Simulation summary

Within harmonic transition-state theory on optB88-vdW//rev-vdW-DF2, the reaction Ru(C2H5)Cp(CO)2* + O* → Ru(C2H5)(CO)2* + cyclo[CH(O)CHCHCHCH]* on Ru(0001) (remark: the same calculation in rev-vdW-DF2 missed its lab check on barriers; only an estimate, as no saddle converged) is found to have a log10(k_f/s⁻¹) at 200 °C, per site at unit coverages of -2.9, a log10(k_f/s⁻¹) at 300 °C, per site at unit coverages of 0.1, a log10(k_f/s⁻¹) at 400 °C, per site at unit coverages of 2.3 and a log10 of the reverse reaction rate per site in s⁻¹ at unit coverages and 300 °C of 0.8. Within harmonic transition-state theory on rev-vdW-DF2, the reaction HMe-amd* → Me-amd* + H* on Al/Ir-terminated IrAl(110) (HMe-amd: N,N'-dimethylacetamidine, Me-amd: N,N'-dimethylacetamidinate) (remark: this method missed its lab check on barriers) is found to have a log10(k_1/s⁻¹), forward step, T = 200 °C of 11.2, a log10(k_1/s⁻¹), forward step, T = 300 °C of 11.8, a log10(k_1/s⁻¹), forward step, T = 400 °C of 12.2, a log10 of the reverse reaction rate per site in s⁻¹ at unit coverages and 300 °C of 5.0 and a common logarithm of the reaction probability per molecule striking the surface from the gas at 300 °C of 0.0. Within harmonic transition-state theory on r2SCAN+rVV10//rev-vdW-DF2, the formation of surface-bound CHCHCHCHCCH from adsorbed cyclo[C(CH)CHCHCHCH] on the Si termination of PtSi(011) (lattice constants b < a < c) (remark: the same calculation in rev-vdW-DF2 missed its lab check on barriers) is found to have a log10(k_1/s⁻¹), forward step, T = 200 °C of -4.4, a log10(k_1/s⁻¹), forward step, T = 300 °C of -1.1, a log10(k_1/s⁻¹), forward step, T = 400 °C of 1.1 and a log10 of the reverse rate constant in s⁻¹ at 300 °C of 0.7. Within harmonic transition-state theory on RPBE//rev-vdW-DF2, the reaction TiBr4* + Si* → TiBr3* + SiBr* on Si-terminated C49-TiSi2(021) (axes a < c < b) (remark: the path may rise further; only an estimate, as no saddle converged) is found to have a log10(k_f/s⁻¹) at 200 °C, per site at unit coverages of 9.1, a log10(k_f/s⁻¹) at 300 °C, per site at unit coverages of 9.7 and a log10(k_f/s⁻¹) at 400 °C, per site at unit coverages of 10.0.